DFT results

Within DFT-r2SCAN, an O vacancy with added NH near the interface of amorphous HfO2 on amorphous InGaZn4O7 (0.2 Å into the amorphous HfO2 from interface 1) (remark: one site in one model; the glass itself may hold the carrier; the passivant doesn't stay bonded at the defect; the defect moves or rebonds away from this site; a nearby site is lower; a lower state of another sort isn't counted; includes a wider rearrangement of the stack; the same calculation in HSE06 missed its lab check) is found to have a transition level above valence band of amorphous InGaZn4O7 (+5/+4) of 0.26 eV. Within TASK, N on O's site near the interface of amorphous Al2O3 on amorphous InGaZn4O7 (0.0 Å into the amorphous Al2O3 from interface 1, at a site bonded to 2 Al + 2 Zn) (remark: one site in one model; one charge is only metastable; the glass itself may hold the carrier; includes a wider rearrangement of the stack; the same calculation in HSE06 missed its lab check) is found to have a transition level above valence band of amorphous InGaZn4O7 (+3/+2) of -0.18 eV.